First-principles data

compound; space group; case; expt.; method; remark; result
trigonal As2Sn2Te5; P-3m1; -0.5% biaxial strain in the (0001) plane; -; rev-vdW-DF2; -; "total energy per atom referenced to zero strain 0.345 meV/atom; direction-averaged in-plane stress σ_ip (positive for tension) -0.371 GPa"
tetragonal Al4AsPSb2; I-42m; -; -; PBEsol; -; hole effective mass (harmonic mean over directions) 0.225 m0
rhombohedral AsB2P; R3m; -2.4% biaxial strain in the (10-10) plane; -; DD-PBE0; -; theoretical electronic band gap 1.3 eV
Sr5Ag; P4/mmm; -; -; LDA; -; formation energy per atom -0.1 eV atom⁻¹
Ti3Ru2Al; P4/mmm; on the lattice of Ti3Cu2Al; -; LDA (VWN); -; theoretical electronic band gap 0.0 eV
orthorhombic Ba4Bi2MgN2Sr; Cmmm; -; -; AM05; -; cell volume per atom 30 Å³ per atom
rhombohedral Fe9LaY2; R-3m; -; -; SOGGA; -; "electronic density of states near the Fermi level (within about 0.4 eV) 1.079 states/eV per atom; spin polarization near the Fermi level -20.91 %; highest spin magnetic moment among all atomic sites 2.216 Bohr magnetons"
rhombohedral Al2In2N7Sc3; R3m; -; -; r²SCAN+D3(BJ)-ATM; -; electron band mass 0.50 m0
cubic Ba6MgO2Pb; Fm-3m; -1% biaxial strain in the (001) plane; -; HSE06; -; "electronic density of states near the Fermi level (within about 0.2 eV) 0.815 states/eV per atom; total energy per atom referenced to zero strain 0.691 meV/atom; direction-averaged in-plane stress σ_ip (positive for tension) -0.426 GPa"
rhombohedral La4O12Ti3; R-3; +1.6% biaxial strain in the (0001) plane, other dimensions held; -; PBEsol; -; "hole effective mass (harmonic mean over directions) 1.208 m0; total energy per atom referenced to zero strain 7.382 meV/atom; direction-averaged in-plane stress σ_ip (positive for tension) 6.344 GPa"
tetragonal Co4PdSc5; P4/mmm; -2% biaxial strain in the (001) plane; -; r²SCAN; doubtful; total energy per atom referenced to zero strain 9.222 meV/atom
Li2MnCl4; I-42m; +2.4% biaxial strain in the (001) plane, other dimensions held; -; WC; -; magnetic moment per atom 0.7 μB per atom
monoclinic Al2Li2S6Si; Cc; -; -; SevenNet-0 (machine-learned potential); -; cell volume per atom 21 Å³ per atom
orthorhombic IrSiZr; Pnma; -; -; r²SCAN+SOC; -; cell volume per atom 16 Å³ per atom
tetragonal Al4Co5NiTi2; I4/mmm; +1% uniaxial strain along [001]; -; HSE06; -; theoretical electronic band gap 0.0 eV
tetragonal Mn4Se2SnTe3; I-4m2; -; -; MACE-MPA-0 (machine-learned potential); -; formation energy per atom -0.2 eV atom⁻¹
rhombohedral Al3AuNb2; R-3m; -; -; MACE-MPA-0 (machine-learned potential); -; wavenumber of the lowest-lying optical phonon at the Brillouin zone centre (negative if imaginary) 43.74 cm^-1
orthorhombic N4Ti7Zr; Amm2; +0.8% uniaxial strain along [100]; -; GFN1-xTB (tight binding); -; "total energy per atom referenced to zero strain 0.648 meV/atom; uniaxial stress (+ tensile, − compressive) 1.618 GPa"
KAcFeH6; P3m1; -; -; PBEsol; -; "arithmetic mean of the Voigt and Reuss shear moduli 25.21 GPa; E_VRH 62.40 GPa; elastic constant C11 117.9 GPa; elastic constant C12 34.17 GPa; elastic constant C13 12.95 GPa"
rhombohedral Co4NiPd3; R-3m; -; -; r²SCAN; -; "density ρ 10.16 g/cm³; mean nearest-neighbor separation 2.598 Å; lattice constant a 5.234 Å; length of lattice vector c 12.68 Å; mean bond length between the Pd site and its 12 nearest neighbours 2.607 Å"
Pt2Al; Pnma; +1% biaxial strain in the (100) plane; -; PET-OMat-S (machine-learned potential); -; "total energy per atom referenced to zero strain 2.849 meV/atom; direction-averaged in-plane stress σ_ip (positive for tension) 3.025 GPa"
rhombohedral C3Cr5Ga2; R-3m; -; -; r²SCAN-L; -; electronic density of states near the Fermi level (within about 0.2 eV) 1.030 states/eV per atom
SrCaBi6; Amm2; -; -; PBEsol; -; formation energy per atom -0.5 eV atom⁻¹
RhFe3; Pmmn; -; Fe0.75Rh0.25 (alloy): saturation moment per atom 2.39 μB (0 K); PBEsol+SOC; doubtful; magnetic moment per atom 0.0 μB per atom